Calculated properties

At the HSE06-D3//r2SCAN+rVV10 level, CF3/α-cristobalite SiO2(101), surface groups: 2.4 OSiMe3 nm⁻² + 2.4 OH nm⁻² (coverage 0.61 per nm², reacted: split into C2H3F2 (with CH3 from the surface, unbound) and F (on Si), 1 C-F bond opened) (remark: not checked against measurements; one of several forms of this termination; other products may be lower) shows a reactive adsorption energy from the gas (negative if exothermic) of -2.14 eV.